{"compound": "LiMn₃Nb₈O₁₆", "space_group": "#156", "method": "r2SCAN meta-GGA", "volume [Å³/atom]": 12.3}